Calculated properties

DFT (r2SCAN) run on Zn6Sr (P4/mmm) finished: cell length a = 4.095 angstrom, lattice constant c = 8.218 angstrom, average distance from the Zn site to the atoms in its nearest-neighbour shell = 2.555 angstrom
HSE06+D3 run on C16H4F6P2Se2 (P-1), at 6 GPa finished: cell length a = 3.513 angstrom, b = 5.768 angstrom, lattice constant c = 15.61 angstrom, ρ = 2.817 g/cc, average nearest-neighbor distance = 1.340 angstrom, minimum distance from C to its nearest neighbors = 1.074 angstrom